Compound  Space group  Case  Method  Calculated band gap [eV]
Nb<sub>2</sub>TiHf<sub>2</sub>N<sub>5</sub>  No. 71  +0.75% biaxial strain in the (010) plane  PBE  0.00